Simulation summary

| Formula | Space group | System | Theory | Remark | Result |
|---|---|---|---|---|---|
| YZn2Ga2 | I4/mmm | at 3 GPa | r2SCAN | - | N(E) within ~0.2 eV of E$_F$ 0.228 states/eV per atom |
| Cu$_3$Ni | R$\bar{3}$m | - | optB86b-vdW | - | N(E) within ~0.2 eV of E$_F$ 0.499 states/eV per atom; mean magnitude of the group velocity on the Fermi surface 5.582 10⁵ m/s |
| TaNbSi3As | Cm | - | r2SCAN | - | N(E) within ~0.2 eV of E$_F$ 0.524 states/eV per atom |
| Pt$_4$Si$_3$Ge | Pm | -3% [001] uniaxial strain, lateral dimensions fixed | HISS+SOC | - | N(E) within ~0.2 eV of E$_F$ 0.185 states/eV per atom; E(ε) − E(0) 13.93 meV per atom; uniaxial stress (+ tensile, − compressive) -10.38 GPa |
| Cu4TeSe5 | I4/m | - | HSE06 | - | N(E) within ~0.2 eV of E$_F$ 0.450 states/eV per atom |
| BaMgPd$_2$Zn$_2$ | P$\bar{3}$m1 | +1% (11$\bar{2}$0) biaxial strain, out-of-plane dimension fixed | r2SCAN | - | N(E) within ~0.2 eV of E$_F$ 0.411 states/eV per atom; E(ε) − E(0) 1.542 meV per atom; average in-plane stress (σ$_{xx}$ + σ$_{yy}$)/2 (tensile > 0) 1.173 GPa |
| LuTiN2 | R-3m | - | r2SCAN | - | N(E) within ~0.2 eV of E$_F$ 0.336 states/eV per atom; mean magnitude of the group velocity on the Fermi surface 5.645 10⁵ m/s; isotropically averaged Drude plasma energy 5.416 eV; intraband plasma frequency ω$_p$ (E ∥ ab) 5.336 eV; intraband plasma frequency ω$_p$ (E ∥ c) 5.573 eV; directionally averaged resistivity–mean free path product 10.62 10⁻¹⁶ Ω m² |
| NiAuBi3 | P21/m | +2.25% shear strain between [010] and [001] | HSE06 | - | N(E) within ~0.2 eV of E$_F$ 0.364 states/eV per atom; E(ε) − E(0) 0.311 meV per atom; shear stress 0.212 GPa |
| B19 TiPd | Pmma | [001], [100] shear strain component = +2.25% | r2SCAN+SOC | - | N(E) within ~0.2 eV of E$_F$ 1.040 states/eV per atom; mean magnitude of the group velocity on the Fermi surface 3.220 10⁵ m/s; E(ε) − E(0) 0.791 meV per atom; shear stress 0.792 GPa |
| PtCuAgSb | F-43m | - | LDA | - | N(E) within ~0.2 eV of E$_F$ 0.292 states/eV per atom; mean magnitude of the group velocity on the Fermi surface 7.184 10⁵ m/s |
| TaWGeSi$_3$ | P4mm | ε$_{biax}$ = -0.8% in the (100) plane | PBEsol | - | N(E) within ~0.2 eV of E$_F$ 0.229 states/eV per atom; E(ε) − E(0) 2.146 meV per atom; average in-plane stress (σ$_{xx}$ + σ$_{yy}$)/2 (tensile > 0) -3.114 GPa |
| ZrCoNiZn | F$\bar{4}$3m | +1% [111] uniaxial strain, lateral dimensions fixed | LDA | - | N(E) within ~0.2 eV of E$_F$ 0.816 states/eV per atom; mean magnitude of the group velocity on the Fermi surface 3.184 10⁵ m/s; E(ε) − E(0) 1.106 meV per atom; uniaxial stress (+ tensile, − compressive) 2.694 GPa |
| PbSnZn$_2$Te$_4$ | C2/m | - | r2SCAN | - | N(E) within ~0.2 eV of E$_F$ 0.208 states/eV per atom |
| InGaTe2 | P4/mmm | at 1.5 GPa | MVS | doubtful | N(E) within ~0.2 eV of E$_F$ 0.389 states/eV per atom; mean magnitude of the group velocity on the Fermi surface 7.985 10⁵ m/s |
| InCu | P6$_3$/mmc | under an applied pressure of 20 GPa | r2SCAN | - | N(E) within ~0.2 eV of E$_F$ 0.384 states/eV per atom; mean magnitude of the group velocity on the Fermi surface 11.22 10⁵ m/s |
| Ti$_2$Ag$_2$InGa | P$\bar{6}$m2 | - | r2SCAN | - | N(E) within ~0.2 eV of E$_F$ 0.882 states/eV per atom; isotropically averaged Drude plasma energy 3.916 eV; intraband plasma frequency ω$_p$ (E ∥ ab) 2.570 eV; intraband plasma frequency ω$_p$ (E ∥ c) 5.726 eV; directionally averaged resistivity–mean free path product 11.10 10⁻¹⁶ Ω m²; (ρλ)_ab 24.24 10⁻¹⁶ Ω m² |